Computed values

Sb2Te3, nanosheet by PBE → electron affinity (EA) 4.18 eV
Ga2InSb2As (space group No. 44) by PET-MAD-S 1.6 (machine-learned potential) → bulk elastic modulus 50 GPa
Tl3SbO3 (space group No. 160) by PBE → calculated density 7.892 g/cm³, average nearest-neighbor distance ⟨d_NN⟩ 2.229 Å, cell parameter a 9.103 Å, cell length c 6.886 Å, average distance from the O site to its first coordination shell 1.993 Å
Tl2TeCl6 (space group No. 225) by LDA → softest optical mode frequency at q = 0 (negative if unstable) -45.11 cm^-1